Calculated properties

H/Ge(100)-(2×1) at 1 ML coverage (one H on each dimerized Ge), band of the N-C stretch of CH3 bonded to N (mixed with the N-C stretch of CH2 bonded to C and N; C-C stretch of CH3 bonded to C; the higher in wavenumber of 2 such; 2 modes per cell) at the reacting site after the step Ge-H* + Hf(NEtMe)4 → Ge-Hf(NEtMe)3* + HNEtMe, 1.3 nm² cell
functional: r2SCAN+rVV10
remark: not checked against measurements; the product may have lower forms
infrared intensity (per cell, field normal to the surface): 11 km/mol

amorphous InGaZnO4 with 6.9 OH per nm², band of the symmetric Sn-C stretch of CH3 bonded to Sn (one mode per cell) at the reacting site before the step O-SnMe3* + H2O → O-SnMe2(OH)* + CH4 (earlier: SnMe4 binds at O-H and loses Me as CH4), 1.2 nm² cell
functional: PBEsol
remark: not checked against measurements; one small patch, and a learned potential made the glass
infrared intensity (per cell, field normal to the surface): 4.6 km/mol

β-Si3N4(0001) with 6.0 NH2 and 6.0 NH per nm², band of the scissor of NH2 bonded to Hf (mixed with the scissor of NH2 bonded to Hf and Si; 2 modes per cell) at the reacting site after the step N-HfCl2(NH2)* + NH3 → N-HfCl(NH2)2* + HCl (earlier: HfCl4 binds at N-H and loses Cl as HCl, then NH3 replaces the grafted group's Cl with NH2, releasing HCl), 1.5 nm² cell
functional: PBEsol
remark: not checked against measurements; the product may have lower forms; rough, from few k-points
infrared intensity (per cell, summed over both in-plane directions): 37 km/mol

OH-terminated amorphous SiO$_2$ (4.1 OH nm⁻²), band of the Si-O stretch of O bonded to Hf and Si (mixed with the Si-O stretch of OH bonded to Si; the lower in wavenumber of 2 such; one mode per cell) at the reacting site before the step (O)2Hf(NEtMe)2* + H2O → (O)2Hf(NEtMe)(OH)* + HNEtMe (earlier: Hf(NEtMe)4 binds at O-H and loses NEtMe as HNEtMe, then the grafted group loses NEtMe as HNEtMe to another O-H), 1.5 nm² cell
functional: PBEsol
remark: not checked against measurements; one small patch, and a learned potential made the glass
infrared intensity (per cell, field normal to the surface): 37 km/mol

adsorbate-free Ir(111), band of the scissor of NH2 bonded to two Ir (2 modes per cell) at the reacting site after the step N2H4 → NH2* + NH2* (N2H4 dissociates at its N-N bond), 1.0 nm² cell
functional: rev-vdW-DF2
remark: not checked against measurements; the product may have lower forms
infrared intensity (per cell, field normal to the surface): 55 km/mol

hydroxylated α-Al$_2$O$_3$(0001) (15.3 bridging OH/nm²), band of the symmetric C-H stretch of CH3 bonded to C (2 modes per cell) at the reacting site after the step Ru(dmbd)(CO)3 → Ru(dmbd)(CO)2* + CO (dmbd = 2,3-dimethylbutadiene), 1.4 nm² cell
functional: rev-vdW-DF2
remark: not checked against measurements; the product may have lower forms
infrared intensity (per cell, field normal to the surface): 28 km/mol

Si (001) (2×1 phase, H-capped elsewhere), band of the rock of SiH3 bonded to Ge (2 modes per cell) at the reacting site after the step Si2H6(g) → SiH3* + SiH3* (at the two atoms of one dimer (bare Si and bare Ge)), 2.4 nm² cell
functional: r2SCAN+rVV10
remark: not checked against measurements; the product may have lower forms
infrared intensity (per cell, field normal to the surface): 0.0 km/mol

zinc-blende ZnS(110), with one H2S for each top Zn, a third of them split into SH and H, band of the antisymmetric deformation of CH3 bonded to Si (6 modes per cell) at the reacting site after the step S-H* + SiMe3(NMe2) → S-SiMe3* + HNMe2, 1.2 nm² cell
functional: PBEsol
remark: not checked against measurements; the product may have lower forms
infrared intensity (per cell, field normal to the surface): 7.9 km/mol